Calculated properties

We ran WC on GaAl2PSb2 (Cm) (remark: doubtful: it includes the strain energy of another functional's geometry) and found that its formation energy is -0.24 eV per atom. We ran GGA-PBEsol on Y<sub>5</sub>ScCu<sub>4</sub> (P4/mmm, #123) and found that its formation energy is -0.16 eV per atom. We ran rev-vdW-DF2 on IrNiSi<sub>4</sub> (R-3m, #166) (remark: doubtful: it includes the strain energy of another functional's geometry) and found that its formation energy is -0.39 eV per atom. When SrIr<sub>2</sub>Si<sub>2</sub> (I4/mmm, #139) is calculated with DFT-LDA (remark: doubtful: it includes the strain energy of another functional's geometry), the formation energy is -0.91 eV per atom. We ran DFT-LDA on SnGeCSi<sub>5</sub> (P222, #16) and found that its formation energy is 0.30 eV per atom. We ran r2SCAN meta-GGA on LuFeNO (P4/mmm, #123) (remark: doubtful: it includes the strain energy of another functional's geometry) and found that its formation energy is -1.69 eV per atom. When Ga<sub>2</sub>SeTe<sub>2</sub> (Cc, #9) is calculated with OFR2 (remark: doubtful: it includes the strain energy of another functional's geometry), the formation energy is -0.42 eV per atom. When In4AlN2As3 (R3m) is calculated with r2SCAN meta-GGA, the formation energy is -0.18 eV per atom. When Zr<sub>3</sub>TiFe<sub>4</sub>H<sub>4</sub> (Fmm2, #42) is calculated with r2SCAN meta-GGA (remark: doubtful), the formation energy is -0.22 eV per atom. We ran MACE-MPA-0 (machine-learned potential) on Zn3SSeTe (Imm2) and found that its formation energy is -0.63 eV per atom. When CsVSSe<sub>2</sub> (P-1, #2) is calculated with HSE06 hybrid DFT (remark: doubtful: the cell's symmetry or starting geometry may have kept it from a lower structure), the formation energy is -1.09 eV per atom. When Ti<sub>6</sub>FeCo<sub>3</sub>Zn<sub>2</sub> (I4mm, #107) is calculated with r2SCAN meta-GGA (remark: doubtful), the formation energy is -0.33 eV per atom. We ran BLYP on Co<sub>3</sub>Pt<sub>2</sub>Al (P4/mmm, #123) (remark: doubtful: it includes the strain energy of another functional's geometry) and found that its formation energy is -0.16 eV per atom. When Mg<sub>2</sub>Cd<sub>3</sub>S<sub>3</sub>Se<sub>2</sub> (Imm2, #44) is calculated with GGA-PBEsol, the formation energy is -0.91 eV per atom. When In<sub>3</sub>BiTe (P2<sub>1</sub>/m, #11) is calculated with PET-MAD-S 1.6 (machine-learned potential) (remark: doubtful: it relaxed to a cell whose proportions differ from the given one's by over 8%), the formation energy is -0.12 eV per atom. We ran GGA-PBEsol on Ti<sub>5</sub>MnPt<sub>6</sub> (Immm, #71) and found that its formation energy is -0.85 eV per atom. When Zr<sub>3</sub>Rh<sub>2</sub>PdAl<sub>3</sub> (P-62m, #189) is calculated with GGA-PBEsol, the formation energy is -0.85 eV per atom. When MgAg<sub>5</sub>Ga<sub>6</sub> (C2/m, #12) is calculated with HSE06 hybrid DFT (remark: doubtful: it includes the strain energy of another functional's geometry), the formation energy is -0.03 eV per atom. We ran MACE-MPA-0 (machine-learned potential) on Cu<sub>4</sub>In<sub>5</sub>Sn<sub>3</sub> (I-42m, #121) and found that its formation energy is 0.00 eV per atom. When Hf2Ta3Nb2C7 (I4mm) is calculated with r²SCAN-L (remark: doubtful: it includes the strain energy of another functional's geometry), the formation energy is -0.81 eV per atom. We ran r2SCAN meta-GGA on In<sub>5</sub>Ga<sub>2</sub>Sb<sub>7</sub> (F222, #22) and found that its formation energy is 0.01 eV per atom. We ran r2SCAN meta-GGA on Ti<sub>4</sub>Ag<sub>4</sub>Cu<sub>4</sub>AlGa<sub>3</sub> (P-43m, #215) and found that its formation energy is -0.10 eV per atom. We ran TM on LaRu2Ge2 (I4/mmm) (remark: doubtful: it includes the strain energy of another functional's geometry) and found that its formation energy is -0.72 eV per atom. We ran r²SCAN+rVV10 on a freestanding sheet of HfZrTi<sub>2</sub>Se<sub>8</sub> (C2/m, #12) (1 layer) and found that its formation energy is -1.34 eV per atom. When Li<sub>2</sub>AgAsS<sub>4</sub> (I-42m, #121) is calculated with MACE-MPA-0+D3(BJ) (machine-learned potential), the formation energy is -0.66 eV per atom. When Cu<sub>8</sub>Ni<sub>4</sub>In<sub>3</sub>Sn (I4mm, #107) is calculated with SOGGA11 (remark: doubtful: it includes the strain energy of another functional's geometry), the formation energy is -0.01 eV per atom. We ran DFT-LDA on SrCa<sub>3</sub>Ge<sub>2</sub> (Pmc2<sub>1</sub>, #26) (remark: doubtful: it includes the strain energy of another functional's geometry) and found that its formation energy is -0.66 eV per atom. When ScSeS (P2<sub>1</sub>, #4) is calculated with WC (remark: doubtful: it includes the strain energy of another functional's geometry), the formation energy is -1.59 eV per atom. We ran HSE06 hybrid DFT on Ba3In2As4 (C2/m) and found that its formation energy is -0.98 eV per atom. We ran optB88-vdW on Hf6Zn4InPb (I4/mmm) (remark: doubtful: it includes the strain energy of another functional's geometry) and found that its formation energy is -0.11 eV per atom. When NiCu2Si (I-4m2) is calculated with GGA-PBEsol, the formation energy is -0.24 eV per atom. When RbTlI<sub>2</sub> (R3m, #160) is calculated with r²SCAN+SOC (remark: doubtful: it includes the strain energy of another functional's geometry), the formation energy is -1.29 eV per atom.